Computed values

| Compound | Space group | Case | Theory | Remark | Result |
|---|---|---|---|---|---|
| PdNi₂Ag₃In₉ | P3m1, #156 | neutral missing nickel atom (next to 3 Ag and 8 In), simulation box of 45 atoms | HSE | - | density of states within about 0.4 eV of the Fermi level 0.250 states/eV per atom |
| Co₂AuSn | Pmmm, #47 | indium replacing gold, doped with 12.5% indium and biaxially strained by +1% in the (100) plane (tetragonal {110}) | GGA-PBEsol | - | density of states within about 0.4 eV of the Fermi level 1.068 states/eV per atom; spin polarisation near the Fermi level -38.46 %; net spin moment of the cell 7.675 μB; largest spin moment on one atom 0.562 μB |
| Ti4Nb4Si5Ge3 | Pm | neutral Nb vacancy (next to 4 Ge, 2 Nb, 4 Si and 2 Ti), 32-atom cell | r²SCAN | - | density of states within about 0.4 eV of the Fermi level 0.571 states/eV per atom |
| W₃Mo₈ | C2/m, #12 | rhenium replacing molybdenum (site 4 of 4), substitution level 1/24 | r²SCAN | - | density of states within about 0.4 eV of the Fermi level 0.567 states/eV per atom |
| Hf₂Fe₁₂P₇ | P6̄, #174 | tantalum replacing hafnium (18-fold site), substitution level 1/4 | BEEF-vdW | - | density of states within about 0.4 eV of the Fermi level 0.752 states/eV per atom; spin polarisation near the Fermi level 6.72 %; net spin moment of the cell 2.671 μB; largest spin moment on one atom 0.948 μB |
| famatinite (Cu₃SbS₄) | - | bismuth replacing sulfur, substitution level 1/16 | r2SCAN+SOC | - | density of states within about 0.4 eV of the Fermi level 0.305 states/eV per atom |
| Mn₇FeAl₈ | I4/mmm, #139 | dopants close together | HSE | - | density of states within about 0.4 eV of the Fermi level 0.287 states/eV per atom; spin polarisation near the Fermi level -24.44 %; net spin moment of the cell 50.15 μB; largest spin moment on one atom 3.585 μB |
| Zr6RhSn | Pm-3 | - | r²SCAN | - | density of states within about 0.4 eV of the Fermi level 1.087 states/eV per atom |
| ScPt₂Ag | I4/mmm, #139 | - | GGA-PBEsol | - | density of states within about 0.4 eV of the Fermi level 0.360 states/eV per atom |
| fct CoPt | - | palladium replacing platinum, substitution level 1/16 | GGA-PBEsol | - | density of states within about 0.4 eV of the Fermi level 1.172 states/eV per atom; spin polarisation near the Fermi level -55.23 %; net spin moment of the cell 36.03 μB; largest spin moment on one atom 1.891 μB |
| Heusler TiCu₂Al | - | nickel replacing copper, substitution level 1/16 | GGA-PBEsol | - | density of states within about 0.4 eV of the Fermi level 0.429 states/eV per atom |
| antiperovskite Sc₃InN | Pm3̄m, #221 | carbon replacing nitrogen, substitution level 1/8 | r2SCAN+SOC | - | density of states within about 0.4 eV of the Fermi level 0.432 states/eV per atom |
| Mg4NiCu2 | R-3m | - | GGA-PBEsol | - | density of states within about 0.4 eV of the Fermi level 0.390 states/eV per atom |
| CaMgNiGe₂ | I4̄m2, #119 | neutral magnesium-on-nickel antisite defect, simulation box of 25 atoms | r²SCAN | - | density of states within about 0.4 eV of the Fermi level 0.317 states/eV per atom |
| Ta₄Mo₃Ir | Pmmm, #47 | hafnium replacing tantalum (next to 4 Ir and 4 Mo), Hf doping level: 12.5% | MGGAC | doubtful: the average over energy may be far from the value at the Fermi level itself, and can even change the other way | density of states within about 0.4 eV of the Fermi level 0.557 states/eV per atom |
| CaCdGe | P4/nmm | - | r²SCAN | - | density of states within about 0.4 eV of the Fermi level 0.188 states/eV per atom |